Task: estimate the DFT (r2SCAN) result for Ca_W at the unstable stacking fault along the 1/2[11$\bar{1}$] slip path on (112) in W (Im$\bar{3}$m).
Answer: QTAIM charge of Ca in the site adjacent to the fault plane 1.10 e, nearest-neighbor distance of Ca on the site nearest the fault plane 2.784 Å, net atomic charge of Ca from Bader analysis, far from the fault 1.06 e, distance between Ca and its closest neighboring atom, far from the fault 2.81 Å and V$_{rel}$ (far from the fault) 5.0 Å^3

Task: estimate the DFT (r2SCAN) result for Ca solute atom at an Ta lattice site, coherent TB on (112), in Ta (Im$\bar{3}$m) (after shear displacement parallel to the boundary plane, starting from the ideal structure).
Answer: QTAIM charge of Ca in the site adjacent to the fault plane 1.10 e, nearest-neighbor distance of Ca on the site nearest the fault plane 2.936 Å, net atomic charge of Ca from Bader analysis, far from the fault 1.10 e, distance between Ca and its closest neighboring atom, far from the fault 2.975 Å and V$_{rel}$ (far from the fault) 8.4 Å^3